According to r2SCAN, CoPd2 (P-3m1) has a largest local moment of 2.26 μ_B, a magnetic polarization J of 0.76 T, an absolute DOS spin polarization at EF of 74 % and an energy of the lowest non-ferromagnetic order relative to the ferromagnetic state of 18 meV per magnetic atom.

At the r2SCAN level, CuN₂Re (P-6m2) shows a magnetic moment per atom of 0.00 μB/atom.

According to r2SCAN, the (210) surface of FeSi-type OsSi (P213) has a surface energy of 2.42 J m⁻².

According to r2SCAN, ReW₂ (I4/mmm) has a magnetic moment per atom of 0.00 μB/atom.

According to r2SCAN, Be₅CuHf₃ (Cmc2₁) has a magnetic moment per atom of 0.00 μB/atom.

According to r2SCAN+rVV10, B₂Ir₃La (P6/mmm) has a calculated density of 14.82 g/cm^3, an energy of cohesion of 7.31 eV atom⁻¹ and an electronic density of states at the Fermi level N(EF) of 0.306 per eV per atom.

At the r2SCAN level, FK₃Nb₂O₆ (I4/mmm) shows an average volume per atom of 14.5 Å3/atom.

At the HSE06 level, B₁₄BaGe₄K₂N₁₄ (P1) shows a calculated electronic band gap Eg with SOC included of 1.81 eV.

According to r2SCAN, MnPRh (P-62m) has a calculated density of 7.78 g/cm^3, an energy relative to the most stable decomposition products of 7 meV per atom, an energy of cohesion of 4.76 eV atom⁻¹ and an electronic density of states at the Fermi level N(EF) of 0.27 per eV per atom.

At the r2SCAN level, Ag5Ga6O12 (P21/m) shows a magnetic moment per atom of 0.00 μB/atom.

At the r2SCAN level, Br₂O₂SmY (Pmma) shows an average volume per atom of 21.5 Å3/atom.

According to the study of doping limits (r2SCAN+rVV10, against HSE06's band edges), CdGeK₂Se₄ (I-42m) has a p-type Fermi-level pinning energy above the valence-band maximum of 0.14 eV, a depth of the n-type pinning level below the bottom of the conduction band of 0.57 eV and a higher of the two doping limits, each measured into the gap from its band edge of 0.57 eV.

At the r2SCAN level, LuV6S8 (P2/m) shows a magnetic moment per atom of 0.00 μB/atom.

At the r2SCAN level, Al₈Fe₄Zr (I4/mmm) shows an average volume per atom of 14.1 Å3/atom.

At the r2SCAN level, the O₂Ti(10-1) surface (P2₁/m) shows a surface energy of 0.41 J m⁻². In the lab, O2Ti (rutile, P42/mnm) shows a mean surface energy of 2.2 J/m² (calorimetry).

At the r2SCAN+rVV10 level, the Be₆I₁₃K(11-20) surface (R-3) shows a VBM depth below vacuum of 5.30 eV.